tetragonal LuFe₂Ge₂ (I4/mmm) was studied in r²SCAN, where its volume equals 16.1 Å³/atom.

double perovskite Ba₂ScTaO₆ was studied in HSE, where its volume equals 13.9 Å³/atom.

Within r2SCAN, of the electrons alone, at long wavelengths, orthorhombic K₂CuBi (Cmcm) is found to have a birefringence of 0.517 and a refractive index of 2.645.

Within LDA, LiNbO3-type magnesium metasilicate is found to have a reflectance at 58.4 nm by TDDFT of 22.8 %, a reflectance at 30.4 nm by TDDFT of 1.05 %, a depth of absorption at 58.4 nm by TDDFT of 5.8 nm and a depth of absorption at 30.4 nm by TDDFT of 23.2 nm.

orthorhombic KBi₃O₄Cl₂ (Amm2) was studied in HSE, where its volume equals 19.9 Å³/atom.

monoclinic KNa₂B₃O₆ (C2/c) was studied in HSE, where its calculated band gap equals 5.96 eV.

Ra2PbO4 (I4/mmm) was studied in a calculation of effective masses (r2SCAN on HSE06's structure, without spin-orbit coupling), where its hole mass in the lightest direction equals 1.06 mₑ, its hole mass in the heaviest direction equals 2.30 mₑ, its holes' distance to the next band at their edge equals 0.15 eV, its least vertical distance from the electrons' band to the next, near its edge, in r2SCAN equals 2.91 eV and its holes' least distance to the next band, among the states near their edge equals 0.06 eV.

Within r2SCAN+rVV10, rhombohedral lead hexachloroplatinate (PbPtCl₆) (R3̄m) is found to have a magnetic moment of 0.00 μB/atom.

Within r2SCAN+rVV10, HgZn2Cl6 (C2) is found to have a magnetic moment of 0.00 μB/atom.

Within r²SCAN, tetragonal TiWAl₆ (P4/mmm) is found to have a plasma energy in r2SCAN of 2.15 eV, a resistivity at 300 K of a square wire 8 nm wide in r2SCAN of 79.4 μΩ cm, a phonon-limited resistivity at 77 K by Ziman's formula in r2SCAN of 3.71 μΩ cm, a rise of the phonon-limited resistivity with temperature at 300 K in r2SCAN of 0.41 % per K, a Drude lifetime of the electrons at 300 K in r2SCAN of 27.6 fs and a ratio of the highest to the lowest resistivity by direction of 1.03.

Within r2SCAN+D4, monoclinic Si₄OCl₄ (Pm) is found to have a formation energy of -1.18 eV/atom.

tetragonal KNa₄H₄F (I4/m) was studied in HSE, where its calculated band gap equals 5.02 eV.

Within r2SCANh, cubic FrRbO (F4̄3m) is found to have a calculated least direct gap of 2.86 eV and a density of 6.08 g/cm³.

cubic IrPtP (F4̄3m) was studied in r²SCAN, where its density equals 15.68 g/cm³, its cohesive energy equals 5.75 eV/atom and its states at Fermi level equals 0.639 per eV per atom.

Within PBEsol, quasi-harmonic to first order, Nb5B3C (Cmcm) is found to have a mean Grüneisen parameter at 300 K by PBEsol of 1.43 and a thermal pressure coefficient at 300 K by PBEsol of 3.76 MPa/K.

Within r²SCAN, orthorhombic ZrCuSi (Pnma) is found to have a volume of 15.4 Å³/atom.